DFT-r2SCAN gives Ba2Sr2Ca (Immm, #71) a d ln M/d ln V of -0.01 and a bulk modulus of elasticity of 10.8 GPa. DFT-r2SCAN gives Na3MnAs2 (Ibam, #72) a d ln M/d ln V of 0.11 and a bulk modulus of elasticity of 18.8 GPa. DFT-r2SCAN gives Ni4PdPt (C2/m) a d ln M/d ln V of 0.54 and a bulk modulus of elasticity of 211 GPa. r²SCAN+U predicts that MnP3O9 (Cc, #9) has a d ln M/d ln V of 0.07 and a bulk modulus of elasticity of 48.2 GPa. DFT-r2SCAN predicts that CaLaCo (P-3m1, #164) has a d ln M/d ln V of 0.54 and a bulk modulus of elasticity of 27.3 GPa. DFT-r2SCAN gives Sc3Zr2Al (Cmmm, #65) a d ln M/d ln V of 1.06 and a bulk modulus of elasticity of 74.1 GPa. DFT-r2SCAN predicts that Pd3GaO6 (Cmmm, #65) has a d ln M/d ln V of 0.81 and a bulk modulus of elasticity of 192 GPa. DFT-r2SCAN predicts that WNi4Pt4 (I4/mmm) has a d ln M/d ln V of 4.61 and a bulk modulus of elasticity of 244 GPa. DFT-r2SCAN predicts that ScNb2Mn9 (C2/m, #12) has a d ln M/d ln V of 1.42 and a bulk modulus of elasticity of 80.1 GPa. DFT-r2SCAN predicts that Mn2Sn (P63/mmc, #194) has a d ln M/d ln V of 0.57 and a bulk modulus of elasticity of 68.8 GPa. DFT-r2SCAN predicts that AgZnCr4S8 (F-43m, #216) has a d ln M/d ln V of 0.54 and a bulk modulus of elasticity of 91.1 GPa. DFT-r2SCAN gives LaFe12B6 (R-3m, #166) a d ln M/d ln V of 1.13 and a bulk modulus of elasticity of 160 GPa.